crystal	symmetry	case	theory	remark	result
Bi4PO4Cl	C2/m	(010) face, slab thickness = 3.9 Å	PBE	-	computed E_g 1.21 eV
Cs2SiF6	Fm-3m	neutral copper in an interstitial position (Cu_i), 36-atom supercell, elemental reference states	PBEsol	-	defect formation enthalpy ΔH_f 4.08 eV
wurtz-stannite SnCdLi2S4	-	substitutional arsenic impurity at the sulfur site (AsS) (site 2 of 3), 1 in every 16 substituted	mBJ	-	net spin magnetization integrated over the cell 1 Bohr magnetons; largest on-site spin moment 0.427 Bohr magnetons
NbTaLiNaO6	R3	-	r2SCAN+D3(BJ)	-	computed E_g 3.77 eV
AlInAs2	R3m	neutral antisite aluminum on the arsenic sublattice (AlAs) (next to 1 Al and 3 In), 32-atom host supercell	RPBE	doubtful	net spin magnetization integrated over the cell 0.149 Bohr magnetons; largest on-site spin moment 0.011 Bohr magnetons
CdSb-type ZnAs	-	(001) face, slab thickness = 3.8 Å	PBE+D3	-	EA 3.65 eV
CoAgCu2	P-6m2	(11-20) surface, 7.8 Å film	PBEsol	-	surface energy σ 1.51 J/m^2
Pt4Te7S	P3	substitutional bromine impurity at the tellurium site (BrTe) (site 2 of 3), 1 in every 21 substituted	r2SCAN+D3(BJ)	-	cell length a 7.942 Å; c 5.311 Å; mean dopant-site bond length (CN = 3) 2.747 Å; relative variation of the volume per atom 0.182 %
Al2In3As5	R3m	(11-20) face, slab thickness = 4.2 Å	LDA	-	EA 3.72 eV
Ca12Si3GeO4	Pmm2	-	PBEsol	-	mass density 2.858 g cm⁻³; nearest-neighbor distance averaged over all atoms 2.485 Å; cell length a 6.593 Å; b 9.338 Å; c 6.622 Å; mean Si–neighbor distance (12 nearest neighbors) 3.306 Å
KGaF4	I-4m2	-	PET-MAD-S 1.6 (machine-learned potential)	-	formation energy per atom -2.93 eV/atom
Zn2BeF6	C222	-	SevenNet-l3i5+D3(BJ) (machine-learned potential)	-	highest phonon frequency at q = 0 for the cell used in the calculation 836.0 1/cm
Al4As2PSb	Pm	-	PBE	doubtful	total (electronic + ionic) dielectric constant 12.1
Ta2O5	Pmmn	(010) surface, 19.5 Å film	LAK	-	ionization potential 5.89 eV
Sn3GeS6Se2	P1	-	r2SCAN	-	mean Ge–neighbor distance (4 nearest neighbors) 2.261 Å
hexagonal FeTe	P6_3/mmc	(11-20) face, slab thickness = 8.0 Å	r2SCAN	-	net magnetic moment μ 1.21 μB/atom